{"formula": "atomic H on CH-precovered Ru(0001) (13.8 CH/nm²)", "case": "periodic surface cell of 1.02 square nanometres", "xc": "rev-vdW-DF2", "remark": "this method missed its lab check on clean surfaces", "energy of formation from H₂(g) [eV]": -0.14, "ΔE_ads relative to the clean surface (positive = weaker adsorption) [eV]": 0.48}